First-principles data

Q: What does r2SCAN+rVV10 give for ordered Zr0.25Ti0.75FeH [Fmm2, No. 42] (remark: doubtful: a missing or small moment may come from starting with too little spin, or none)?
A: The formation energy from the elements is -0.2 eV atom⁻¹.

Q: What does HSE give for Ga4BP4Sb [R3m, No. 160] (remark: doubtful: it includes the strain energy of another functional's geometry)?
A: The formation energy from the elements is -0.2 eV atom⁻¹.

Task: estimate the r²SCAN result for PbCdSTe [R3m, No. 160].
Answer: formation energy from the elements -0.5 eV atom⁻¹

Q: What does GGA-PBEsol give for ordered Zn0.5Cd1.5GePbAs4 [C2, No. 5]?
A: The formation energy from the elements is 0.0 eV atom⁻¹.